Computed values

Task: estimate the ωB97M-V/SMD//B3LYP-D4 with no outer waters result for aqueous [V(H2O)6]³⁺ (octahedral, triplet).
Answer: IAO partial charge of V 1.59 e, average net charge per water ligand from IAO population analysis 0.24 e, partial charge on the most positive H atom from intrinsic atomic orbital analysis 0.457 e and V spin population 1.97

Q: What does ωB97M-V/SMD//B3LYP-D4 with no outer waters give for [VO2(H3SiO4)(OH)]⁻ in aqueous solution (tetrahedral, singlet, ligand bound by 1 O, protonated at O ×3; ligand, in any protonation state: silicate)?
A: The IAO partial charge of V is 1.43 e, the IAO-derived net charge of bound H3SiO4 is -0.55 e, the OH ligand charge (IAO) is -0.44 e, the average net charge per oxo ligand from IAO population analysis is -0.72 e and the partial charge on the most positive H atom from intrinsic atomic orbital analysis is 0.424 e.

Task: estimate the ωB97M-V/SMD//B3LYP-D4 with no outer waters result for [VO2F2]⁻ in aqueous solution (tetrahedral, singlet).
Answer: IAO partial charge of V 1.51 e, average intrinsic atomic orbital (IAO) charge per F ligand -0.57 e and average net charge per oxo ligand from IAO population analysis -0.69 e

Q: What does ωB97M-V/SMD//B3LYP-D4 with no outer waters give for the [VO(C2H5NO2)(OH)2(H2O)2]⁺ cation in water (distorted octahedral, singlet, ligand bound by 1 carboxyl O, protonated at amine N; ligand, in any protonation state: glycinate)?
A: The IAO partial charge of V is 1.49 e, the intrinsic atomic orbital charge on the glycinate ligand is 0.33 e, the oxo oxygen partial charge from intrinsic atomic orbital analysis is -0.41 e, the average net charge per water ligand from IAO population analysis is 0.12 e, the average intrinsic atomic orbital (IAO) charge per OH ligand is -0.32 e and the partial charge on the most positive H atom from intrinsic atomic orbital analysis is 0.434 e.

Task: estimate the ωB97M-V/SMD//B3LYP-D4 with no outer waters result for [VO(O2)2(OH)]²⁻(aq) (roughly pentagonal pyramidal, singlet, ligand bound by 4 O; ligand, in any protonation state: peroxide).
Answer: IAO partial charge of V 1.36 e, mean intrinsic atomic orbital (IAO) charge per O2 ligand -1.04 e, oxo oxygen partial charge from intrinsic atomic orbital analysis -0.68 e, OH ligand charge (IAO) -0.60 e and partial charge on the most positive H atom from intrinsic atomic orbital analysis 0.371 e

Q: What does ωB97M-V/SMD//B3LYP-D4 with no outer waters give for the [VO(OH)(H2O)4]⁺ cation in water (distorted octahedral, doublet)?
A: The IAO partial charge of V is 1.43 e, the average net charge per water ligand from IAO population analysis is 0.16 e, the OH ligand charge (IAO) is -0.52 e, the oxo oxygen partial charge from intrinsic atomic orbital analysis is -0.56 e, the partial charge on the most positive H atom from intrinsic atomic orbital analysis is 0.444 e and the V spin population is 1.12.